Within DFT-LDA, a neutral Zr-site vacancy in HfZrO4 (space group No. 109) (simulation box of 48 atoms) (remark: doubtful: the moment doesn't fit the electron count, so bands are partly filled on this k-mesh) is found to have a calculated widest gap in the density of states around EF of 3.439 eV and a calculated occupied-unoccupied gap of 0.000 eV.